DFT results

crystal	space group	case	method	remark	result
Si(100)-(2×1), with one F on each dimer atom	-	etch step (*Si)SiF3 + HF(g) → *SiH + SiF4(g) (HF breaking the last Si-Si back bond; once the site has reacted with 2 F2; Ge in place of one of the site's Si neighbours), 1.18 nm² cell	ωB97M-V//r2SCAN+rVV10	not checked against measurements	pre-reaction adsorption energy, negative for a bound state -0.32 eV; ΔE (separated reactants → separated products) -1.29 eV; ΔE from separated reactants to adsorbed products, prior to desorption -1.71 eV; E_des of the gaseous product 0.43 eV
the gas-phase dissociative ionization e⁻ + TaCl(OMe) → TaCl⁺ + OCH3 + 2 e⁻	-	-	CCSD(T)//ωB97X-D3(BJ)	not checked against measurements; a ground state's spin is unsure	0 K thermochemical threshold energy 13.00 eV
Cu	Fm-3m	solute Ru on the (111) surface, vicinal (332) face without reconstruction, 11.7 Å terraces separated by close-packed B ledges (triangular microfacets), one ledge-attached Ru adatom per 7.6 Å of ledge	DFT-PBEsol	converged only to about 0.04 eV	work-function shift Δφ with respect to the clean surface -0.05 eV
Br on Se's site in free-standing monolayer 1T-ZrSe2	-	-	DFT-HSE06	depends on the cell's size; not checked against measurements	E_form of the neutral defect relative to elemental solid Br and solid Se -0.01 eV
3C-SiC	F-43m	W on Si's site, charge +2	DFT-HSE06	from a small supercell, whose images affect the defect strongly	isotropic on-site force constant of W 40.7 eV/Å²
Sc_Al–Sc_Al pair at the 180° (21-30) domain wall in wurtzite AlN	-	IDB* wall with one kink per 2.5 unit cells, moving by kink propagation, q = 0, defect sites (0.333, 0.667, 0) and (-0.667, -0.333, 0) in the non-polar parent cell, wall area per defect 82 Å²	r2SCAN+rVV10	-	distance from Sc to its nearest bonded neighbour at the lowest-energy domain-wall site 2.01 Å; QB(Sc), lowest-energy site at the wall 1.87 e; min. Sc bond length (preferred domain) 2.01 Å; Bader charge of Sc in its preferred domain 1.88 e
zirconium interstitial in amorphous Ta2N	-	relaxation started from the biggest holes in the network, averaged over sites	DFT-r2SCAN	a learned potential made the glass	Bader charge of Zr at the saddle point of the lowest-barrier hop 1.41 e; Bader atomic volume of Zr at the saddle point of the lowest-barrier jump 14.1 Å^3; Zr magnetic moment at the saddle point of the easiest hop 0.0 μ_B; d_min(Zr–X), X = any atom, at the lowest-energy-barrier saddle point 2.19 Å
aqueous Nb–O cleavage intermediate of NbO(OH)2-ONbO(OH)2 (cluster model for Nb2O5) with HF as the attacking reagent	-	3 further explicit waters, etchant at 1 mol/L, a path on which the metal first binds the new group; at this point: with the bond whole and a new group other than water on the metal	B3LYP-D4/C-PCM	-	Nb–O distance to the leaving group 2.033 Å; Nb–F bond distance (new bond) 1.954 Å; bond angle between the newly attached and departing groups 154 degrees
polar orthorhombic ZrO2 (space group 29) with cation-site Mg at 3.12% and compensating O vacancies on 1.56% of the O sublattice	-	(001)-oriented film, ε = -1% (biaxial), one Zr31MgO63 special quasirandom structure, monodomain, x1 along the long cell axis, x3 along P referenced to fluorite	r2SCAN+rVV10	not checked against measurements	piezoelectric stress coefficient e33 -1.12 C/m2; piezoelectric stress coefficient e31 -0.97 C/m2; piezoelectric stress coefficient e32 -1.83 C/m2; piezoelectric stress coefficient e15 -0.12 C/m2; piezoelectric stress coefficient e24 0.78 C/m2
reaction Rh(CH3C(O)CHC(CH2)O)(cod)* → Rh(cod)* + CH3C(O)CHC(CH2)O* on Rh(111)	-	cod: 1,5-cyclooctadiene	optB88-vdW//rev-vdW-DF2	this method puts whole depositions too far uphill	energy of reaction with all species adsorbed separately 0.01 eV
HF on clean IrO2(110)	-	coverage 0.83 per nm², reacted: split into F (on Ir) and H (on O), 1 F-H bond opened	vdW-DF2	the thin slab distorts	shortest F-Ir bond length between adsorbate and surface 1.99 Å
MoO(PhEt) adsorbed on Mo(321)	-	PhEt: ethylbenzene	optB88-vdW//rev-vdW-DF2	the same calculation in rev-vdW-DF2 missed its lab check	energy of formation from Mo(s), CH4(g), H2O(g) and H2(g) 3.37 eV
polar orthorhombic (Pca21) HfO2 with Ti on 6.25% of the cation sites	-	(111) film at 0% biaxial strain, one quasi-random Hf30Ti2O64 cell, uniform polarization reversal through the tetragonal structure	r2SCAN+rVV10	this method missed its lab check; the tetragonal structure is distorted; real films switch at far lower fields	Ec,int from the path's maximum slope, forward direction 16.5 MV/cm; intrinsic coercive field for backward switching, from the steepest slope of the energy path 19.4 MV/cm
diamond-cubic Ge	Fd-3m	gold in an interstitial position, [defect] = 1×10²⁰ cm⁻³, q = +1, ignoring scattering from mobile carriers	HSE06 (partly with r2SCAN force constants) + T-matrix and Boltzmann transport	the same calculation in r2SCAN missed its lab check on dopants that give free carriers; rough, as an atom is too loosely held to be harmonic	average rate of phonon scattering by defects at 0.5 THz 0.15 ns⁻¹; average rate of phonon scattering by defects at 1 THz 5.0 ns⁻¹; average rate of phonon scattering by defects at 1.5 THz 190 ns⁻¹; average rate of phonon scattering by defects at 2 THz 98 ns⁻¹; average rate of phonon scattering by defects at 3 THz 72 ns⁻¹; average rate of phonon scattering by defects at 4 THz 65 ns⁻¹
gaseous MoF4Cl⁻	-	triplet, anion of: chlorotetrafluoromolybdenum	ωB97X-D3(BJ)	-	E_ZPE 0.257 eV; lowest harmonic frequency 121 1/cm; largest harmonic wavenumber 678 1/cm
amorphous SiO2 film surface with an areal OH density of 4.1/nm²	-	H2O adsorbed on a full inhibitor layer of 2,2,6,6-tetramethyl-3,5-heptanedione (enol) (bound by Hthd + OH* → C11H19O2* + H2O; 1.4 per nm²), 1.45 nm² surface unit cell	r2SCAN+rVV10	one patch of a glass that a learned potential made; the reference surface relaxed to a lower form; the slab has a lower form	adsorption-induced dipole moment per cell, positive if its positive end points away from the surface -0.07 e Å; zero-point correction to the adsorption energy, ΔE_ZPE 0.08 eV; harmonic ΔS of adsorption at 250 °C and 1 bar -131 J/(mol K)
GeAsSe	Pnna	phosphorus in an interstitial position	r2SCAN+rVV10	the guest may have taken a host atom's site	net atomic charge of P from Bader analysis, defect charge state +3 -0.40 e; net atomic charge of P from Bader analysis, defect charge state +2 -0.44 e
low-density a-InGaZnO4 (ρ = 5.24 g/cm³)	-	O atom (bonded to 2 In and 1 Zn; 3.96 Å from the defect) at an O vacancy (charge 0; the missing O was bonded to 3 In and 1 Zn; nearest metals In at 1.5 Å, In at 2.0 Å, Zn at 2.8 Å, In at 2.8 Å and In at 3.3 Å)	DFT-r2SCAN	such values missed their lab check; a learned potential made the glass	¹⁷O quadrupolar coupling constant C_Q -4.04 MHz; EFG asymmetry parameter η 0.88
gas-phase reaction IrCp(CO)(PEt3) → IrCp(CO) + PEt3	-	-	r2SCAN-D4//PBE0-D3(BJ)	not checked against measurements; a ground state's spin is unsure	bond strength as the dissociation enthalpy at T = 298 K 306.3 kJ mol⁻¹
product-side complex on the gas-phase ligand-exchange pathway from TiF4 + Si2H6 to TiHF3 + SiH3SiH2F	-	multiplicity: singlet	ωB97M-V//ωB97X-D3(BJ)	not checked against measurements	H − H(separated reactants) at 298 K 47.9 kJ mol⁻¹
(110) face of tungsten with one arsenic atom incorporated substitutionally in its first atomic layer	-	-	rev-vdW-DF2	-	h_As above the clean-surface top atomic plane 0.28 Å; As offset from the lattice site 0.28 Å; distance between As and the closest W atom 2.77 Å; Bader net atomic charge Q(As) -0.61 e; maximum displacement of the host atoms 0.04 Å
CH3C(CH)NCCHN on the mixed aluminum/cobalt-terminated CoAl (110) surface	-	-	RPBE//rev-vdW-DF2	the same calculation in rev-vdW-DF2 missed its lab check	formation energy w.r.t. CH4(g) + NH3(g) + H2(g) 7.98 eV
NH3/porous graphene (one molecule, free-standing sheet, fused two-ring C10 unit removed, 8 rim atoms with one H each)	-	-	transition-state theory on r2SCAN+rVV10	not checked against measurements; rough, by a factor of ten or more; no tunnelling	log₁₀ of the per-pore translocation rate in s⁻¹ from gas at 25 °C and 1 bar 3.4; log10(prefactor/s⁻¹) for single-pore barrier crossing from the gas (p = 1 bar, T = 25 °C) 4.8; log₁₀ of the per-pore translocation rate in s⁻¹ from gas at 400 °C and 1 bar 4.9; log10(prefactor/s⁻¹) for single-pore barrier crossing from the gas (p = 1 bar, T = 400 °C) 5.6
bare Ru(0001)	-	reaction [C3H7O]* + Ru(EtCp)2 → EtCp* + [C3H7O]Ru(EtCp) (Ru(EtCp)2 = bis(ethylcyclopentadienyl)ruthenium) at a full inhibitor layer of isopropanol (bound by iPrOH → C3H7O* + ½ H2; 3.8 per nm²), 1.57 nm² cell	rev-vdW-DF2//r2SCAN+rVV10	not checked against measurements; the separated products may be too high	reaction energy between isolated reactants and isolated products 1.89 eV